DFT results

[PET-OMat-S (machine-learned potential)] CaCoMnGe2 [I-4m2, no. 119]: volume = 17 Å³/atom
[LDA] In8TeS2Se5, sheet (remark: doubtful): ionization energy = 6.0 eV
[r²SCAN] HgZn7SeTe7 [Pm], neutral Zn vacancy (site 2 of 7), 32-atom cell, from the pure elements: defect formation energy = 2.5 eV
[r2SCAN+D3(BJ)-ATM] Hf2Zr2Ta3NbSn4 [C2, no. 5] (remark: doubtful: the cell and its end members may not have kept one structure): energy of mixing from HfZrNb2Sn2 and HfZrTa2Sn2 in the I4mm structure = 0.272 meV/atom
[r²SCAN] Mg2InBi [P4/mmm, no. 123], P_Bi, on 1 of 8 sublattice sites: density of states within about 0.4 eV of the Fermi level = 0.352 states/eV per atom
[HSE06] Ti2W2C3 [R3m], Hf substituting for Ti (3-fold site), 1 in 8: density of states within about 0.4 eV of the Fermi level = 0.297 states/eV per atom
[HSEsol] Mo4ReS9Te [Cm, no. 8]: net moment = 0.0 μB/atom
[PBEsol+DMFT] V2Sn3Se10 [C2/m, no. 12], sheet, thickness 1 layer: largest lasting moment of a d shell in the paramagnet = 1.133 μB, largest instantaneous moment of a d shell = 2.012 μB, mass enhancement of the quasiparticles = 2.054
[HSE06] Cs2Cu2ZrTe4 [C222, no. 21], Lu_Zr, on 1 of 4 sublattice sites (remark: doubtful: it includes the strain energy of another functional's geometry): substitution energy = 0.7 eV
[SevenNet-0 (machine-learned potential)] La4CoBiSb [Amm2]: shear modulus (Hill average) = 10.28 GPa, Young's modulus (Hill average) = 28.89 GPa, highest zone-centre vibration of the computed cell = 151.4 cm⁻¹, energy of mixing from La4CoBi2 and La4CoSb2 in the Cmmm structure = 1.099 meV/atom, Poisson's ratio (Hill average) = 0.405, longitudinal speed of sound in a polycrystal = 2.956 km/s
[PBEsol] Ir5Co4 [I4/mmm] (remark: not the ground state): energy of formation = 0.1 eV/atom
[r²SCAN] Zr5Si3N [P63/mcm, no. 193], Mo_Zr (8-fold site), on 1 of 20 sublattice sites: substitution energy = 0.3 eV
[EAM (force field)] Zr2Co3Al [P63/mmc]: bulk modulus = 137 GPa
[r²SCAN] Fe4Co2SnSi [P-4m2, no. 115], Ge_Sn, dopant: Ge, 25%: lattice constant a = 4.046 Å, lattice constant c = 5.799 Å, mean distance from the doped site to its 14 nearest neighbours = 2.644 Å, change in volume per atom = -1.831 %
[r²SCAN] Au2Cu3 [P4/m]: lattice constant a = 6.201 Å, lattice constant c = 3.632 Å
[PBEsol] RuAl6Si2 [P31m]: density of states within about 0.4 eV of the Fermi level = 0.302 states/eV per atom